Simulation summary

optB88-vdW//rev-vdW-DF2 run on the reaction CH3CH2I* → C2H5* + I* on Mo(110) precovered with 4.5 N(CH3)2 per nm², 1.12 nm² cell (remark: the same calculation in rev-vdW-DF2 missed its lab check on clean surfaces' barriers; the layer rearranges into a higher form than its reference, and a lower one may exist; the barrier may be too low, as DFT didn't follow the whole path) finished: reverse activation barrier from the separately adsorbed products = 1.61 eV
r2SCAN+rVV10//rev-vdW-DF2 run on decomposition of adsorbed CH3OH to adsorbed CH3 and adsorbed OH on Ir(211) with 12.8 preadsorbed F atoms per nm², surface cell area 1.09 nm² (remark: the same calculation in rev-vdW-DF2 missed its lab check on clean surfaces' barriers; the layer rearranges into a higher form than its reference, and a lower one may exist; the barrier may be far too high, as the path may not begin at the reactant's lowest pose) finished: reverse activation barrier from the separately adsorbed products = 1.66 eV